V<sub>Se</sub> (q = 0) (site 5 of 5) in TiSn<sub>4</sub>Se<sub>10</sub> in P-3m1 (45-atom cell) was studied in r2SCAN+D3(BJ), where its mean radial shift ⟨Δr⟩ of the defect's first neighbours (negative if inward) equals 0.055 Å and its maximum atomic displacement in the host lattice equals 0.588 Å.